Simulation summary

reaction Ru(dmbd)* + O* → Ru(CH3C(CH)C(CH2)CH3)* + OH* on Ru(10-15), dmbd: 2,3-dimethylbutadiene | harmonic transition-state theory on rev-vdW-DF2 (remark: this method missed its lab check on barriers) | log10 k_fwd (s⁻¹ per site, unit coverages) at 200 °C -2.0 | log10 k_fwd (s⁻¹ per site, unit coverages) at 300 °C 0.7 | log10 k_fwd (s⁻¹ per site, unit coverages) at 400 °C 2.6 | log10 of the site-normalized backward rate constant in s⁻¹ at unit coverages, 300 °C 2.6
decomposition of surface-bound HN(CH3)2 to surface-bound N(CH3)2 and hydrogen adatom on Mo(110) | harmonic transition-state theory on r²SCAN+rVV10//rev-vdW-DF2 (remark: the same calculation in rev-vdW-DF2 missed its lab check on barriers) | log10 of the forward rate constant in s⁻¹ at 200 °C 5.7 | log10 of the forward rate constant in s⁻¹ at 300 °C 7.0 | log10 of the forward rate constant in s⁻¹ at 400 °C 7.9 | log10 of the site-normalized backward rate constant in s⁻¹ at unit coverages, 300 °C -1.4 | log₁₀ of the surface reaction probability per collision from the gas phase at 300 °C 0.0